The (100) face of ordered Hf₀.₅Zr₀.₅O₂ [#119] (4.0 Å thick film) was studied in DFT-PBE, where its average nearest-neighbor distance equals 2.010 Å, its vertical distance between the film's topmost and bottommost nuclei equals 3.856 Å and its closest atom–atom distance equals 1.955 Å.
Within DFT-PBE, the (010) face of Nb₅VN₃ [#8] (18.2 Å thick film) is found to have an average nearest-neighbor distance of 2.084 Å, a vertical distance between the film's topmost and bottommost nuclei of 16.63 Å and a closest atom–atom distance of 1.989 Å.
The (112̄0) face of CoAuIn₂Al₂ [#166] (4.2 Å thick film) was studied in DFT-PBE, where its average nearest-neighbor distance equals 2.556 Å, its vertical distance between the film's topmost and bottommost nuclei equals 2.752 Å and its closest atom–atom distance equals 2.326 Å.
The (101̄0) face of hexagonal close-packed Al (9.8 Å thick film) was studied in DFT-PBEsol, where its average nearest-neighbor distance equals 2.810 Å, its vertical distance between the film's topmost and bottommost nuclei equals 8.026 Å and its closest atom–atom distance equals 2.805 Å.
A two-dimensional crystal of GaTe [#160] (1-layer slab) was studied in rev-vdW-DF2, where its average nearest-neighbor distance equals 2.570 Å, its thickness t measured between outermost atomic centres equals 5.015 Å and its lattice parameter along the a axis equals 4.096 Å.
The (001) face of orthorhombic PdSi (15.2 Å thick film) was studied in DFT-PBEsol, where its average nearest-neighbor distance equals 2.423 Å, its vertical distance between the film's topmost and bottommost nuclei equals 14.09 Å and its closest atom–atom distance equals 2.400 Å.
The (101̄0) face of CuBi [#194] (3.8 Å thick film) was studied in DFT-PBEsol, where its average nearest-neighbor distance equals 2.626 Å, its vertical distance between the film's topmost and bottommost nuclei equals 1.990 Å and its closest atom–atom distance equals 2.545 Å.
Within DFT-PBE, the (110) face of rock-salt HfN [#225] (12.8 Å thick film) is found to have an average nearest-neighbor distance of 2.213 Å, a vertical distance between the film's topmost and bottommost nuclei of 11.08 Å and a closest atom–atom distance of 2.142 Å.
The (112̄0) face of InGaNSb [#160] (3.9 Å thick film) was studied in DFT-PBEsol, where its average nearest-neighbor distance equals 2.094 Å, its vertical distance between the film's topmost and bottommost nuclei equals 3.160 Å and its closest atom–atom distance equals 1.855 Å.
Within DFT (r2SCAN), the (101̄0) face of MoAl₅ [#182] (8.5 Å thick film) is found to have an average nearest-neighbor distance of 2.659 Å, a vertical distance between the film's topmost and bottommost nuclei of 7.028 Å and a closest atom–atom distance of 2.596 Å.
The (100) face of TiO₂(B) [#12] (11.6 Å thick film) was studied in DFT-PBEsol, where its average nearest-neighbor distance equals 1.846 Å, its vertical distance between the film's topmost and bottommost nuclei equals 11.46 Å and its closest atom–atom distance equals 1.729 Å.
The (010) surface of AuAlC2N4 [C2/m] (6.3 Å film) was studied in DFT-PBE, where its average nearest-neighbor distance equals 1.410 Å, its vertical distance between the film's topmost and bottommost nuclei equals 6.903 Å and its closest atom–atom distance equals 1.203 Å.
The (010) face of ZrTiSiGe [#11] (7.4 Å thick film) was studied in DFT-PBEsol, where its average nearest-neighbor distance equals 2.543 Å, its vertical distance between the film's topmost and bottommost nuclei equals 5.872 Å and its closest atom–atom distance equals 2.468 Å.
Within DFT-PBE, the (110) face of RuIr [#123] (7.7 Å thick film) is found to have an average nearest-neighbor distance of 2.605 Å, a vertical distance between the film's topmost and bottommost nuclei of 5.595 Å and a closest atom–atom distance of 2.597 Å.
Within DFT (LDA), a (110) film of GaSb (about 9 Å thick, with N for the outermost Sb) is found to have an average nearest-neighbor distance of 2.168 Å, a thickness t measured between outermost atomic centres of 4.885 Å and a nearest-neighbor distance between a substituted site and the rest of the film of 1.891 Å.
The (001) surface of Ni2Ge [Pnma] (7.3 Å film) was studied in DFT-PBE, where its average nearest-neighbor distance equals 2.389 Å, its vertical distance between the film's topmost and bottommost nuclei equals 5.957 Å and its closest atom–atom distance equals 2.268 Å.